{"formula": "YZr2N3", "sg": "No. 139", "case": "Ga interstitial defect", "xc": "r2SCAN meta-GGA", "remark": "with one N atom pushed out of its site", "volume that one added Ga atom takes up [Å³]": 26.0}